Simulation summary

Calculations on a vacancy of P next to interstitial H in zinc-blende InP (space group F-43m) (charge +1, spin 1/2, about Cs symmetry, nucleus: P with 4 In at 2.54 to 2.56 Å, 2.56 Å from the atom with the most spin, mean of 2 alike) with DD-PBE0 on HSE06 geometries (remark: this charge is never the stable one; the isotropic part lacks core polarization) yield a ³¹P isotropic hyperfine interaction a_iso of 118 MHz and a dipolar ³¹P hyperfine coupling T (A∥ = A_iso + 2T) of 22.7 MHz.

With r2SCAN on HSE06 geometries, we obtain for Cu on Ga's site in zinc-blende GaP (space group F-43m) (charge 0, spin 1, about C3v symmetry, nucleus: P with 1 Cu at 2.27 Å and 3 Ga at 2.34 Å, 2.27 Å from the atom with the most spin) (remark: sensitive to the k-mesh; rough, as it's sensitive to the k-mesh; the isotropic part lacks core polarization) a ³¹P isotropic hyperfine interaction a_iso of 1.53 MHz and a dipolar ³¹P hyperfine coupling T (A∥ = A_iso + 2T) of -4.93 MHz.

Calculations on the P-B pair (PSi–BSi) in hafnon (hafnium silicate) (charge +1, spin 1/2, about Cs symmetry, nucleus: P with 4 O at 1.54 Å, part of the defect, 5.03 Å from the atom with the most spin) with DD-PBE0 on HSE06 geometries (remark: the isotropic part lacks core polarization) yield a ³¹P isotropic hyperfine interaction a_iso of -0.04 MHz and a dipolar ³¹P hyperfine coupling T (A∥ = A_iso + 2T) of 0.25 MHz.